We ran r²SCAN on the (010) surface of ScRhAl (Pnma) and found that its surface energy γ is 1.7 J m⁻². We ran r²SCAN on ScMo2O6 (No. 136) (spin-paired calculation) and found that its atomic volume is 11 Å³ per atom. When the (0001) surface of Tl2ZrBr6 (R-3) is calculated with r2SCAN+rVV10, the electron affinity (semilocal DFT) is 4.05 eV and the E_vac − E_VBM (semilocal DFT) is 6.93 eV. When Ba3SnN (No. 123) is calculated with r²SCAN, the mass density is 5.32 g cm⁻³, the decomposition energy ΔE_d (compound minus competing phases) is 63 meV per atom, the E_coh is 3.52 eV atom⁻¹ and the electronic density of states at the Fermi level N(E_F) is 0.63 per eV per atom. We ran HSE06 on CsBi2CuS4 (Cmc21) and found that its calculated smallest direct gap is 1.29 eV. When BiBO3 (P21/c) is calculated with HSE06, the HSE06 Fermi surface complexity factor for electrons is 2.4, the HSE06 conduction-band effective mass in the light-mass direction is 2.35 m₀, the HSE06 electron effective mass along the heaviest direction is 5.06 m₀, the minimum same-k energy spacing from the lowest conduction band to the next near the conduction band minimum in HSE06 is 0.00 eV, the assured electron complexity factor (HSE06) is 2.3 and the assured HSE06 electron DOS effective mass is 5.29 m₀. When molybdenum oxide trifluoride (MoOF3) (No. 63) is calculated with HSE06+D3 (remark: the magnetic order is undecided), the total magnetic moment per atom is 0.0 μB per atom. We ran r²SCAN on Sn3SiO5 (Cc) and found that its total magnetic moment per atom is 0.0 μB per atom.